DFT results

[PBE+D3(BJ)] monoclinic InGa3As2Sb2 [Pm]: calculated Eg = 0.0 eV
[HSE06@PBE] ordered In0.5Ga0.5Te, sheet, double layer, interlayer rotation 180°, Te at the In top site: calculated Eg = 1.3 eV
[PBE+D3(BJ)] BiSbSeTe2, sheet, bilayer, 180° twist, Te on top of Te: calculated Eg = 0.4 eV
[PW91] rutile SnO2 [P42/mnm]: calculated Eg = 1.1 eV; vs experiment: band gap 3.7 eV (rutile)